Formula, Symmetry, System, Functional, Calculated band gap [eV]
La4Mg4N4O3S, "Cm, no. 8", -, AM05, 0.86
Al3As5BIn(11-20) surface, "R3m, no. 160", 3.9 Å thick layer, r2SCAN, 1.81